Computed values

| Crystal | Case | Functional | Remark | Result |
|---|---|---|---|---|
| hydroxylated α-Al2O3(0001) surface with 15.3 bridging OH groups per nm² | Cl atom (in Cl4Mo; bonded to Mo; one of 4 alike) of the adsorbed product of the step O-H* + MoCl5 → O-MoCl4* + HCl, coverage 0.73 per nm² | HSE06 ΔSCF on r²SCAN+rVV10 geometries | its lab check passed, but had no case like this; the product may have lower forms | Cl 2p3/2 XPS peak position on a binding-energy scale zeroed at the adsorbate-free surface's vacuum level and calibrated with one measured line 202.77 eV |
| hydroxylated m-HfO2(-111) slab with 2.3 singly coordinated and 2.3 bridge-bonded OH groups per nm² of surface | Cl atom (in Cl4Mo; bonded to Mo, and to Hf of the surface; Cl-Mo 2.61 Å, Cl-surface Hf 2.57 Å) of the adsorbed product of the step O-H* + MoCl5 → O-MoCl4* + HCl, coverage 0.76 per nm² | r²SCAN ΔSCF on r²SCAN+rVV10 geometries | its lab check passed, but had no case like this; the product may have lower forms | Cl 2p3/2 XPS peak position on a binding-energy scale zeroed at the adsorbate-free surface's vacuum level and calibrated with one measured line 203.37 eV |
| bare a-InGaZnO4 | Cl atom (bonded to Si; Cl-Si 2.08 Å) of intact adsorbed SiCl4, coverage 0.86 per nm² | PBEsol ΔSCF on r²SCAN+rVV10 geometries | its lab check passed, but had no case like this; one small patch, and a learned potential made the glass; at best metastable, as a reacted form is lower | Cl 2p3/2 XPS peak position on a binding-energy scale zeroed at the adsorbate-free surface's vacuum level and calibrated with one measured line 204.68 eV |
| Ru(0001), with a quarter layer of O in hcp hollows (2×2) | Cl atom (bonded to Ru of the surface; one of 3 alike) of reacted SnCl4 (split into Cl3Sn (on O and Ru) and Cl (on Ru)), coverage 0.99 per nm² | r²SCAN ΔSCF on r²SCAN+rVV10 geometries | its lab check passed, but had no case like this; other products may be lower | Cl 2p3/2 binding energy (referenced to the Fermi level, calibrated to one measured line) 197.92 eV |
| dried amorphous SiO2, with strained, exposed Si and 1.4 free OH per nm² | Cl atom (in Cl5Ta; bonded to Ta; Cl-Ta 2.32 Å; one of 3 alike) of reacted TaCl5 (inserted into a surface Si-O bond), coverage 0.69 per nm² | HSE06 ΔSCF on r²SCAN+rVV10 geometries | its lab check passed, but had no case like this; one small patch, and a learned potential made the glass; the surface is metastable, as it has a lower form; other products may be lower | Cl 2p3/2 XPS peak position on a binding-energy scale zeroed at the adsorbate-free surface's vacuum level and calibrated with one measured line 204.49 eV |
| Si(100)-(2×1):H,NH2 with one of each on every dimer and all NH2 along the same edge of the row | Cl atom (in Cl2MoO; bonded to Mo; one of 2 alike) of reacted MoO2Cl2 (split into Cl2MoO (on N) and O (on Si)), coverage 0.85 per nm² | r²SCAN ΔSCF on r²SCAN+rVV10 geometries | its lab check passed, but had no case like this; other products may be lower | Cl 2p3/2 XPS peak position on a binding-energy scale zeroed at the adsorbate-free surface's vacuum level and calibrated with one measured line 201.65 eV |
| Mo(110), with half a layer of O in threefold hollows (2×1) | Cl atom (bonded to 3 Mo of the surface) of reacted SiCl4 (split into Cl3Si (on O) and Cl (on Mo)), coverage 0.89 per nm² | PBEsol ΔSCF on r²SCAN+rVV10 geometries | its lab check passed, but had no case like this; other products may be lower | Cl 2p3/2 binding energy (referenced to the Fermi level, calibrated to one measured line) 199.19 eV |